Simulation summary

DD-PBE0 on HSE06 geometries run on 4H-silicon carbide, iron substitutional on silicon (Fe_Si), 4H polytype, charge +2, spin 1, on the hexagonal site of Si, about C3v symmetry, nucleus: C with 4 Si at 1.88 to 1.90 Å, 4.74 Å from the atom with the most spin, mean of 6 alike (remark: may be spin-contaminated) finished: isotropic ¹³C hyperfine coupling a = 0.32 MHz, axial ¹³C hyperfine coupling b (A∥ = a + 2b) = -0.62 MHz, net spin on the atom (in its Voronoi cell) = -0.017 electrons